r²SCAN predicts that Li2Ti3O6 (C2/m) (element: Li) has an average Li intercalation voltage of 1.65 V. r2SCAN+U predicts that Cr3O8 (Pnnm) (element: Li) has an average Li intercalation voltage of 4.73 V and a gravimetric capacity when filled with Li of 47 mAh/g. r2SCAN+U gives CaNiTeO6 (#149) (element: Li) an average Li intercalation voltage of 3.54 V and a gravimetric capacity when filled with Li of 81 mAh/g. r2SCAN+U predicts that rutile-type chromium(IV) oxide (element: Li) has an average Li intercalation voltage of 3.00 V and a gravimetric capacity when filled with Li of 295 mAh/g. r2SCAN+U+rVV10 gives vanadyl arsenate (VO(AsO4)) (#85) (element: Li) an average Li intercalation voltage of 3.56 V and a gravimetric capacity when filled with Li of 126 mAh/g. r²SCAN gives V2F9 (P1) (element: Li) an average Li intercalation voltage of 4.87 V and a gravimetric capacity when filled with Li of 96 mAh/g. r²SCAN gives LiTi2V2O6 (#5) (element: Li) an average Li intercalation voltage of 1.20 V. r2SCAN+U predicts that nickel(III) fluoride (NiF3) (#148) (element: Li) has an average Li intercalation voltage of 5.85 V and a gravimetric capacity when filled with Li of 219 mAh/g. r²SCAN predicts that CoGeF8 (#44) (element: Li) has an average Li intercalation voltage of 6.45 V and a gravimetric capacity when filled with Li of 92 mAh/g. r2SCAN+U predicts that Ca2Ni3Mn2O12 (C2/m) (element: Li) has an average Li intercalation voltage of 3.93 V and a gravimetric capacity when filled with Li of 47 mAh/g. r2SCAN+U predicts that MnF4 (C2) (element: Li) has an average Li intercalation voltage of 5.70 V and a gravimetric capacity when filled with Li of 100 mAh/g.